According to r²SCAN+rVV10 with HSE06 band edges, Ti(0001) on CaF2(111) (remark: this method failed a lab check: a barrier's change between two metals on one substrate) has an electron barrier of 2.14 eV and a hole barrier of 7.36 eV. At the r²SCAN+rVV10 level, NaN3(01-12) grown on HfO2(010) (Pbca) shows a work of separation of 1.08 J/m², a shortest distance across of 2.14 Å and an interface dipole of -2.03 eV. According to DFT (r2SCAN), Al2Si2O7 (C2/c) has a volume of 10.5 Å³ per atom. At the DFT (r2SCAN) level, TaGe2/InAlAs2(001) shows an interface energy of 1.13 J/m².